First-principles data

Compound	Space group	Case	Theory	V/N [Å³ per atom]
AuIn3Sb4	I-42m, #121	-	MS-PBEl	34
ordered Mg0.75Zn0.25O	P3m1, #156	+0.75% biaxial strain in the (0001) plane	mBEEF	12
Cd4Cu	I4/mmm	-	BEEF-vdW	21
Pt3P2	P-4m2	-	BEEF-vdW	16
AlYF6	Fm-3m, #225	+3% biaxial strain in the (001) plane	HSE06	17
Bi2CrInO6	R3	-	r2SCAN+rVV10	13
HfZnS2O	Cc, #9	-	r²SCAN	17
Ti2SSe2Te	P3m1, #156	-	LDA	20